Computed values

[HSE06 on r²SCAN+rVV10 geometries] free-standing (011) slab of polar orthorhombic (Pca21) ZrO2 with 8 cation layers, polar axis along c, clean surfaces (remark: not checked against measurements; it may have no barrier to the lower form; only metastable): vacuum level of the positively polarized surface relative to the negatively polarized surface = -1.86 eV
[ωB97M-V/SMD//B3LYP-D4] transition state in the aqueous oxidation of the Si-Si bond of SiH3-SiH3 (a cluster model of silicon) by H2O2 with H3O⁺, 3 further explicit waters, etchant at 1 mol/L, its parts already together, one-step oxidation; at this point: 2 Si-O bonds form, Si-Si breaks, O-O breaks and 2 H transfers: Wiberg index of the scissile Si–Si bond to the leaving group = 0.83, IAO net charge q(Si) of the central atom = 0.35 e, q_IAO(leaving Si) = 0.57 e, Wiberg bond order of the Si–O bond being formed = 0.12
[ωB97M-V/SMD//B3LYP-D4] the aqueous cleavage of the Si-O bond of Si(OH)3-OGe(OH)3 (a cluster model of SiGe's oxide) by H3PO4 with H3O⁺, 3 further explicit waters, etchant at 1 mol/L, its parts already together, associative path (remark: this method missed its lab check): ΔG of the reactant complex vs. separated reactants (25 °C) = 24.8 kJ mol⁻¹, relative Gibbs energy of intermediate 1 (adduct, 25 °C, separated reactants = 0) = 45.6 kJ mol⁻¹, Gibbs free energy change from the isolated reactants to the second transition state (hydrogen transfer) at 25 °C = 61.3 kJ mol⁻¹, ΔG(IM2) relative to isolated reactants (adduct, T = 25 °C) = 58.0 kJ mol⁻¹, Gibbs free energy change from the separated reactants to the product complex at 25 °C = 25.7 kJ mol⁻¹
[r²SCAN+rVV10] Hf0.5Zr0.5O2:Ga (Pca2₁, 12.5% cation-site substitution, 3.12% of O sites vacant for charge balance), (001) film with ε_xx = ε_yy = +2% in the film plane, one Hf14Zr14Ga4O62 SQS supercell, homogeneous reversal via space group Pbcm, O atoms traversing the cation planes (remark: the polar phase is strongly distorted; includes an atom's hop to another site): cell volume per cation at the saddle point = 33.45 Å³, calculated band gap (at the transition state) = 3.69 eV
[r²SCAN] cubic yttria, zirconium at the yttrium position, -1 charge state, on the yttrium site with 6 oxygen neighbors between 2.25 and 2.33 Å: average partial charge from Bader analysis of 2 yttrium atoms 3.6 Å away from the defect center = 2.10 e, Y Bader charge (one atom, 3.7 Å from the defect center) = 2.21 e, Y Bader charge (one atom, 3.8 Å from the defect center) = 2.20 e, O Bader charge (one atom, 4.0 Å from the defect center) = -1.47 e, O Bader charge (one atom, 4.3 Å from the defect center) = -1.46 e, Y Bader charge (one atom, 4.4 Å from the defect center) = 2.19 e
[rev-vdW-DF2 + harmonic transition-state theory] near-surface diffusion of B away from the bulk in Si/Ti-terminated Ti5Si3(0001), B_sub → B_ads at 2.1 atoms nm⁻², minimum-energy sites, subsurface site taken within the first 2.15 Å (remark: not checked against measurements): lg(k/s⁻¹) at 200 °C = -13.3, lg(k/s⁻¹) at 300 °C = -8.7, lg(k/s⁻¹) at 400 °C = -5.5
[ωB97M-V/C-PCM//B3LYP-D4] Si-O bond breaking by HF(aq) in SiO2 modeled as a Si(OH)2F-OSiH3 cluster, 1 additional explicit water molecule(s), etchant 1 mol/L, associative pathway (remark: this method missed its lab check): overall free-energy barrier ΔG‡ (25 °C, largest climb from the reactants or any earlier minimum) = 65.9 kJ mol⁻¹, log₁₀(k_TST/s⁻¹) per bond (25 °C, [etchant] = 1 M) = 1.2
[LAK on r²SCAN+rVV10 geometries] substitutionally As-doped HfS2 (P-3m1, 2.08% of S sites, 6.2×10²⁰ cm⁻³), bulk layered material, ordered neutral dopants, lattice constants fixed at pristine r2SCAN+rVV10 values, SOC neglected (remark: not checked against measurements): energy shift of the bottom of the conduction band on doping, with the cores of the host atoms lined up = 0.017 eV, spectral weight P_Km(k) of the conduction band edge state = 99 %, proportion of the CBM wavefunction residing on As = 0.3 %, minority-spin CBM minus majority-spin CBM = 0.010 eV